a regular Si-O bond near the interface of HfO2/nitrided SiO2 on Si(001) (1.4 Å into the amorphous SiO2 from interface 2, the first interface of SiO2 with HfO2, total charge 0, reaction: Si-O + H2O → Si-OH + H-O) was studied in RPBE (remark: one path at one site in one model; the reactants have a lower arrangement; not checked against measurements), where its energy of the initial state relative to the neutral site alone and H2O in the gas equals 0.35 eV.
Within RPBE, a regular Si–N bond in the interfacial region of Si<sub>4</sub>O<sub>5</sub>N<sub>2</sub> on Si(001) (0.9 Å into the Si from interface 1, total charge 0, reaction: Si-N + H2O → Si-OH + H-N) (remark: one path at one site in one model; an end point may not be fully relaxed; not checked against measurements) is found to have an energy of the initial state relative to the neutral site alone and H2O in the gas of -0.01 eV, an energy of the transition state relative to the neutral site alone and H2O in the gas of 4.09 eV and an energy of the final state relative to the neutral site alone and H2O in the gas of 1.94 eV.